Computed values

Compound	Symmetry	System	Functional	Remark	Result	expt.
CrSbSe	P213	-	PBEsol+DMFT	-	long-time d-shell moment in the paramagnet (maximum over sites) 3.519 Bohr magnetons; maximum equal-time d-shell moment 3.711 Bohr magnetons	-
Hf5In2	P-1	-	LDA	-	near-Fermi-level density of states (DOS, window half-width ≈ 0.4 eV) 0.925 states/eV per atom	-
La5InAl4	P4/mmm	Pb substituting for Al (site 2 of 2), 1 in 16	PBEsol	-	ΔE_sub -0.37 eV	-
Na2In2SiS6	Cc	point defect V_Na^{×} (5-fold site), 44-atom supercell, referenced to the pure elements	PBEsol	-	ΔE_f 3.57 eV	-
ScRhPtIn	I-4m2	(100) slab, 10.7 Å slab	HSE06	doubtful: it includes the strain energy of another functional's geometry	specific surface energy 1.60 J/m²	-
La3CrO	Pm-3m	-	LAK	-	net spin moment 0.74 μB per atom	-
CaLa2HfO6	R3	point defect Bi_Hf, 1-in-4 replacement	AM05	-	total spin magnetic moment of the cell 0.995 Bohr magnetons; largest single-site spin moment (m_max) 0.168 Bohr magnetons	-
arsenic selenide	C2/m	-	GW (G0W0 from r2SCAN)	-	calculated largest gap near E_F 0.975 eV; calculated ε(lowest unoccupied) − ε(highest occupied) 0.975 eV	As2Se3 (amorphous): optical gap = 1.76 eV (300 K, liquid quenched)
cadmium telluride	Pmmn	-	r2SCAN+D4	-	calculated largest gap near E_F 1.288 eV; calculated ε(lowest unoccupied) − ε(highest occupied) 1.288 eV	CdTe (phase not stated): band gap = 1.5 eV (unstressed)
SrPtIn	Pnma	(010) slab, 9.1 Å slab	PBEsol	-	near-Fermi-level density of states (DOS, window half-width ≈ 0.2 eV) 0.585 states/eV per atom	-
MgZrPtAg	F-43m	(110) slab, 4.6 Å slab	PBEsol	-	specific surface energy 1.39 J/m²	-
Sn2Si6C7Ge	Cm	neutral C vacancy (site 4 of 7), 32-atom cell	HSE06	-	near-Fermi-level density of states (DOS, window half-width ≈ 0.4 eV) 0.086 states/eV per atom	-